DFT results

low-density non-crystalline InGaZnO4 (mass density 4.75 g/cm³), In atom (neighbours O at 2.09, 2.10, 2.11, 2.12 and 2.15 Å; nearest metal Zn at 2.97 Å; 4.78 Å from the defect) at an O vacancy (charge +1; the missing O was bonded to 1 In and 2 Zn; nearest metals In at 1.9 Å, Zn at 2.4 Å, Zn at 2.7 Å, Ga at 3.2 Å and Ga at 3.4 Å); HSE06 on r²SCAN geometries (remark: a learned potential made the glass; this form is never the stable one in HSE06); site-projected s spin magnetisation (PAW sphere): 0.005 electrons; on-site p spin magnetisation within the PAW radius: 0.000 electrons; net spin of d character in the atom's projector augmented-wave sphere: 0.000 electrons